Computed values

Task: estimate the r²SCAN+rVV10 result for a regular Ga-O bond near the interface of amorphous HfO2 on amorphous InGa3Zn2O8 (1.6 Å into the amorphous InGa3Zn2O8 from interface 2, total charge 0, reaction: among the atoms of Ga-O + H2, a step that breaks Ga-O, In-O, In-O, Hf-O, Hf-H and H-H and forms In-H, O-Hf and O-H) (remark: one path at one site in one model; the reactants have a lower arrangement; the products have a lower arrangement; not checked against measurements).
Answer: energy of the final state relative to the initial state 1.04 eV

Task: estimate the HISS result for a Ge dangling bond (backed by three Ge) near the interface of HfO2 on Ge(001) (0.7 Å into the Ge from interface 2, the lower (001) face of Ge against HfO2, total charge 0, reaction: Ge• + H2 → Ge-H + H) (remark: one path at one site in one model; the released atom ends up bonded, not free; an end point may not be fully relaxed; may include a change elsewhere in the stack; the path dips below its start; not checked against measurements).
Answer: energy of the final state relative to the initial state 0.17 eV

Q: What does DFT-r2SCAN give for an O vacancy near the interface of Si4O5N2 on Si(001) (4.7 Å into the amorphous Si4O5N2 from interface 1, total charge 0, reaction: among the atoms of Si-Si + H2, a step that breaks H-H and forms Si-H and Si-H) (remark: one path at one site in one model; may include a change elsewhere in the stack; not checked against measurements)?
A: The energy of the final state relative to the initial state is -2.64 eV.

Q: What does HISS give for non-defect In-O bond near the interface of a-In3GaZn2O8 covered by a-Al2O3 (3.3 Å into the amorphous In3GaZn2O8 from interface 2, total charge 0, reaction: In-O + H2 → In-H + H-O) (remark: one path at one site in one model; the bonds that change differ from those named; an end point may not be fully relaxed; the path dips below its end; not checked against measurements)?
A: The energy of the final state relative to the initial state is -0.02 eV.